DFT results

Task: estimate the r2SCAN+SOC result for hexagonal As1 Ca2 Cu2 Sb1 (space group P-6m2, hexagonal) (-1.2% (10-10) biaxial strain).
Answer: volume per atom 21 Å3/atom

Q: What does DFT-LDA give for orthorhombic O3 Pd1 Sr1 (space group Cmcm, orthorhombic)?
A: The volume per atom is 12 Å3/atom.

Task: estimate the DFT (r2SCAN) result for rhombohedral Pb2 S3 Se1 Zn2 (space group R-3m, rhombohedral).
Answer: volume per atom 22 Å3/atom

Task: estimate the BLYP result for cubic Ag4 Pd1 Y1 (space group F-43m, cubic).
Answer: volume per atom 21 Å3/atom